Calculated properties

orthorhombic AgC4N3 (Ima2), substitutional Be impurity at the Ag site, 1 in 4 by r2SCAN+D3(BJ) (remark: doubtful) => unit-cell edge length b 10.34 Å
ZnN6 (C2), F substituting for N (site 4 of 8), 8.33% F by HSE06 hybrid DFT (remark: doubtful) => unit-cell edge length b 5.720 Å
Rb3LiAg2BiSb (Pm) by HSE06 hybrid DFT => unit-cell edge length b 6.098 Å, c-axis length 6.904 Å, crystallographic density Dx 4.587 g/cm^3, mean NN distance 3.111 Å, average bond length from Bi to its 2 closest atoms 2.774 Å, average bond length from Sb to its 2 closest atoms 2.720 Å
Ti-Rh-Co compound Ti3RhCo8 (P2/m) by r2SCAN meta-GGA (remark: doubtful) => unit-cell edge length b 3.592 Å, crystallographic density Dx 8.333 g/cm^3, β angle of the conventional unit cell 107.0 deg, average bond length from Co to its 12 closest atoms 2.561 Å
Ba2SiTe4 (P21/m), substitutional La impurity at the Ba site (La_Ba) (site 2 of 2), 1-in-8 replacement by r2SCAN meta-GGA => unit-cell edge length b 7.634 Å, ⟨dNN⟩ (dopant site, 6-fold coordination) 3.391 Å, relative change in volume per atom -1.936 %
IrS2O8 (C2/m), substitutional Cl impurity at the O site (Cl_O) (site 1 of 3), 1-in-24 replacement by r2SCAN+D3(BJ) => unit-cell edge length b 7.728 Å, c-axis length 4.647 Å, average distance from the dopant atom to the nearest neighboring atom 2.107 Å, relative change in volume per atom 6.984 %
sulfur(VI) oxide (P21/c), substitutional Sb impurity at the S site (Sb_S), 25% Sb-doped by r2SCAN+D3(BJ) => unit-cell edge length b 4.127 Å, ⟨dNN⟩ (dopant site, 2-fold coordination) 1.853 Å, relative change in volume per atom 1.575 %
β′-molybdic anhydride, substitutional Re impurity at the Mo site (Re_Mo) (site 2 of 2), 1-in-8 replacement by r2SCAN meta-GGA (remark: doubtful) => unit-cell edge length b 7.391 Å, c-axis length 10.80 Å